Calculated properties

- rhombohedral CuGaSi2O6 (space group R3), +1% isotropic strain within the (0001) plane: PBEsol (remark: doubtful: the gap is so narrow that the bands may be inverted) electron effective mass 0.36 m_e
- tetragonal InAl4Sb4As (space group I-4): r2SCAN electron effective mass 0.30 m_e